DFT results

α-cristobalite SiO2(101) with 4.9 single silanols per nm², reaction OH* + aniline → NHPh* + H2O (surface group's replacement), 1.63 nm² cell; ωB97M-V//r²SCAN+rVV10 (remark: not checked against measurements); adsorption energy before reaction (negative if bound): -0.81 eV; reaction energy (from the separated reactants to the separated products): 0.19 eV; reaction energy (from the separated reactants to the separated products, at the best site found): 0.12 eV; reaction energy (from the separated reactants to the adsorbed products, before desorption): -0.05 eV; desorption energy of the gaseous product: 0.24 eV
low-density amorphous InGaZnO4 (5.24 g/cm³), Ga atom (neighbours O at 1.82, 1.85 and 1.93 Å; H at 1.55 Å; nearest metal In at 3.00 Å; 1.55 Å from the defect) at an O vacancy holding two H (charge 0; as two H on metals; the missing O was bonded to 2 Ga and 1 Zn; nearest metals Ga at 1.9 Å, Zn at 2.1 Å, Ga at 2.2 Å, In at 3.4 Å and Ga at 3.7 Å); LAK on r²SCAN geometries (remark: such values missed their lab check; a learned potential made the glass); quadrupole coupling C_Q of ⁷¹Ga: 26.5 MHz; field-gradient asymmetry η: 0.75